pyrite-type GeN2 [Pa-3], (001) surface, 11.7 Å film
functional: r²SCAN
surface energy γ: 1.9 J/m2

HfSn2SiO8 [Immm]
functional: LAK
electron effective mass m*: 0.34 m₀

(112̄0) SeZn surface [R3m], 6.0 Å thick film
functional: MACE-MPA-0+D3(BJ) (machine-learned potential)
surface energy γ: 0.5 J/m2
experiment: SeZn (F-43m): surface energy = 0.6 J/m² ((110) face, fracture energy, fracture experiments)

Al₅Ni [P3̄m1]
functional: r²SCAN
formation energy from the elements: -0.1 eV atom⁻¹

Bi₂GaHf₃Zr₃ [P6̄2m]
functional: GAM
DOS near EF (about ±0.4 eV): 0.435 states/eV per atom

(001) P₃Ru surface [P1̄], 3.6 Å thick film
functional: SOGGA
WF: 5.1 eV

BaIrNiZn [R3m]
functional: r²SCAN
DOS near EF (about ±0.4 eV): 0.605 states/eV per atom

(010) GeHgSe surface [P2₁/m], 9.9 Å thick film
functional: TASK
ionization energy: 4.5 eV

Ge₈Se₇Sn [Pm], middle dopant–dopant configuration
functional: rVV10
remark: doubtful
pair interaction energy (negative = attractive): -0.890 eV

IrCo3Si2 [Pmc21], neutral Ir-on-Co antisite (next to 4 Si), 24-atom cell, from the pure elements
functional: HSE
remark: doubtful: it includes the strain energy of another functional's geometry
E_f: -0.6 eV

Mg7CuO8 [P4/mmm]
functional: r²SCAN
remark: doubtful: a missing or small moment may come from starting with too little spin, or none
DOS near EF (about ±0.4 eV): 0.140 states/eV per atom

FeN₃Sr₃ [P6₃/m], neutral Fe vacancy (V(Fe)), vs. pure elements, 28 atoms/cell
functional: SOGGA
remark: doubtful: it includes the strain energy of another functional's geometry
E_f: 4.6 eV

CoCrP2 [P21/m]
functional: PBEsol+DMFT
calculated energy band gap: 0.0 eV

(112̄0) Co₂P₂Zr surface [P3̄m1], 3.6 Å thick film
functional: r²SCAN
WF: 4.4 eV

GaInSe₂ [R3m], Cd-for-Ga substitution (Cd(Ga)) (site 1 of 2), 1 out of 8
functional: vdW-DF2
ΔE_sub: 0.6 eV

(110) Ru₃Ta₅ surface [P4/mmm], 9.0 Å thick film
functional: HSE
WF: 4.4 eV

(112̄0) CaIn₂LaPt₄ surface [P6̄m2], 6.9 Å thick film
functional: HSE
remark: doubtful
DOS near EF (about ±0.2 eV): 0.264 states/eV per atom

(001) Nb₄SbSe₈ surface [F4̄3m], 15.8 Å thick film
functional: HSE
remark: doubtful: it includes the strain energy of another functional's geometry
surface energy γ: 0.1 J/m2

NbPtS₈Sn₂ [P2/m]
functional: r²SCAN+D3(BJ)+SOC
DOS near EF (about ±0.4 eV): 0.276 states/eV per atom

Bi₃Yb₄ [I4̄3d]
functional: r²SCAN
DOS near EF (about ±0.4 eV): 8.801 states/eV per atom

Au₈CdCu₅Zn₂ [P1̄], middle dopant–dopant configuration
functional: SOGGA11
remark: doubtful: it includes the strain energy of another functional's geometry
pair interaction energy (negative = attractive): -0.115 eV

(112̄0) In₂Ni₆SbSn surface [P6̄m2], 6.2 Å thick film
functional: r²SCAN
average nearest-neighbour interatomic distance: 2.477 angstrom
slab thickness between the outermost nuclei: 4.483 angstrom
separation of the closest pair of atoms: 2.401 angstrom

Au₂La₃Rh₇ [C2/m], neutral antisite La on the Rh sublattice (La(Rh)) (6-fold site), vs. pure elements, 36 atoms/cell
functional: GGA-PBEsol
E_f: 1.2 eV

CoGeNi₃Si₃ [R3], Al-for-Ge substitution (Al(Ge)), 1 out of 4
functional: TM
DOS near EF (about ±0.4 eV): 0.336 states/eV per atom